Computed values

Crystal	Space group	System	Functional	Result
Fe3Ni8	C2/m	-	r2SCAN	root-mean-square Fermi velocity 4.09 10⁵ m/s; plasma frequency along a 5.86 eV; plasma frequency along b 5.68 eV; plasma frequency along c 5.73 eV
orthorhombic CdZn4Se4S	Imm2	point defect Bi_Se	the study of a defect (r2SCAN, against HSE06's band edges)	defect's formation energy in mid-gap, under the growth that favours it 1.80 eV